Simulation summary

LuPt<sub>2</sub>Si<sub>2</sub> (space group I4/mmm, #139) | LAK (remark: not checked against measurements; the lattice has imaginary phonons at 295 K in one or more functionals) | ρ₀λ product along a (constant mean free path approximation) 12.7 ×10⁻¹⁶ Ω m² | ρ₀λ product along c (constant mean free path approximation) 9.31 ×10⁻¹⁶ Ω m² | product of bulk resistivity and electron mean free path, averaged over current directions, with constant mean free path 11.3 ×10⁻¹⁶ Ω m²